compound	space group	method	calculated band gap [eV]
Rb2CaH4	I4/mmm	revM06	6.1
monoclinic AuAsO$_4$	C2/c	DFT-HSE06	3.7